VSi$_{2}$ (vanadium disilicide) [Fddd] / r²SCAN / ρ$_{calc}$ 4.75 g/cm^3 / E$_{coh}$ per atom 5.12 eV/atom / total density of states (TDOS) at E$_{F}$ 0.475 per eV per atom [measured: VSi2 (CrSi2 type, P6222): density 4.71 g/cm³ (X-ray density)]
LiAl3B8 [P6/mmm] / r²SCAN / ρ$_{calc}$ 2.89 g/cm^3 / ΔE vs. competing phases 10 meV/atom / E$_{coh}$ per atom 5.31 eV/atom / total density of states (TDOS) at E$_{F}$ 0.12 per eV per atom
TiOS [P213] / r2SCAN+rVV10 / ρ$_{calc}$ 4.05 g/cm^3 / ΔE vs. competing phases 80 meV/atom / E$_{coh}$ per atom 5.98 eV/atom
Na$_{6}$Ni$_{3}$Si$_{34}$ [R-3m], NSP calculation / HSE06 / ρ$_{calc}$ 2.65 g/cm^3
Ba3BiC3H3TeIF6 [P3] / rev-vdW-DF2 / ρ$_{calc}$ 5.03 g/cm^3 / ΔE vs. competing phases 32 meV/atom
Tm2NiSn6 [Cmmm] / r²SCAN / ρ$_{calc}$ 8.68 g/cm^3 / ΔE vs. competing phases -3 meV/atom / total density of states (TDOS) at E$_{F}$ 0.31 per eV per atom
CsTiWO4(AsO4) [P3] / r²SCAN / ρ$_{calc}$ 4.39 g/cm^3 / ΔE vs. competing phases 37 meV/atom / E$_{coh}$ per atom 5.55 eV/atom
TlNbWO6 [F-43m] / r2SCAN+U / ρ$_{calc}$ 7.87 g/cm^3 / ΔE vs. competing phases 153 meV/atom
Ga2Te5 [Cmc21] / r2SCAN+rVV10 / ρ$_{calc}$ 5.70 g/cm^3 / ΔE vs. competing phases 8 meV/atom / E$_{coh}$ per atom 2.93 eV/atom [measured: Ga2Te5 (tetragonal, I4/m): density 5.85 g/cm³ (single crystal, directly measured density)]
AlAuTe$_{4}$Zn$_{2}$ [Pmn2$_{1}$] / r2SCAN+rVV10 / ρ$_{calc}$ 6.21 g/cm^3 / ΔE vs. competing phases 36 meV/atom / E$_{coh}$ per atom 3.01 eV/atom
GaKTe$_{2}$ [C2] / r2SCAN+rVV10 / ρ$_{calc}$ 4.32 g/cm^3 / ΔE vs. competing phases 13 meV/atom / E$_{coh}$ per atom 3.07 eV/atom
CsHgSbTe3 [P21/m] / r²SCAN / ρ$_{calc}$ 5.80 g/cm^3 / ΔE vs. competing phases -5 meV/atom / E$_{coh}$ per atom 2.26 eV/atom
AlC$_{3}$Nb$_{2}$W$_{2}$ [P6$_{3}$/mmc] / r²SCAN / ρ$_{calc}$ 10.27 g/cm^3 / ΔE vs. competing phases 100 meV/atom / E$_{coh}$ per atom 7.22 eV/atom / total density of states (TDOS) at E$_{F}$ 0.38 per eV per atom
O$_{4}$WZr [C2/m] / r2SCAN+U / ρ$_{calc}$ 7.62 g/cm^3
Al$_{12}$CdNi$_{3}$Zn$_{2}$ [P4/mmm] / PBEsol / ρ$_{calc}$ 4.16 g/cm^3 / ΔE vs. competing phases 64 meV/atom / total density of states (TDOS) at E$_{F}$ 0.29 per eV per atom
PbSn3Se4 [Pm] / r2SCAN+rVV10 / ρ$_{calc}$ 6.62 g/cm^3 / ΔE vs. competing phases 9 meV/atom / E$_{coh}$ per atom 3.56 eV/atom
TiNbO2 [R-3m] / r²SCAN / ρ$_{calc}$ 6.08 g/cm^3 / ΔE vs. competing phases 54 meV/atom / E$_{coh}$ per atom 6.68 eV/atom / total density of states (TDOS) at E$_{F}$ 0.43 per eV per atom
DyNbB4 [P6/mmm] / PBEsol / ρ$_{calc}$ 8.12 g/cm^3 / total density of states (TDOS) at E$_{F}$ 0.15 per eV per atom
ordered NbSe$_{0.25}$S$_{0.75}$ [P-6m2] / PBEsol / ρ$_{calc}$ 7.21 g/cm^3 / ΔE vs. competing phases 64 meV/atom / total density of states (TDOS) at E$_{F}$ 0.53 per eV per atom
Ta6O [P-1] / r²SCAN / ρ$_{calc}$ 16.02 g/cm^3 / ΔE vs. competing phases 33 meV/atom / E$_{coh}$ per atom 7.82 eV/atom / total density of states (TDOS) at E$_{F}$ 0.47 per eV per atom
Pd2AgHg [I4/mmm] / r²SCAN / ρ$_{calc}$ 12.92 g/cm^3 / ΔE vs. competing phases -16 meV/atom / E$_{coh}$ per atom 3.07 eV/atom / total density of states (TDOS) at E$_{F}$ 0.23 per eV per atom
Hf2Zr2Os2PdPtSb4 [R3m] / r²SCAN / ρ$_{calc}$ 11.12 g/cm^3 / ΔE vs. competing phases 6 meV/atom / E$_{coh}$ per atom 5.86 eV/atom
KNaSb2O6 [R-3] / r²SCAN / ρ$_{calc}$ 4.71 g/cm^3 / ΔE vs. competing phases 12 meV/atom / E$_{coh}$ per atom 4.18 eV/atom
O$_{20}$SbV$_{7}$ [P4/n] / r2SCAN+rVV10 / ρ$_{calc}$ 3.99 g/cm^3 / ΔE vs. competing phases 41 meV/atom / E$_{coh}$ per atom 5.71 eV/atom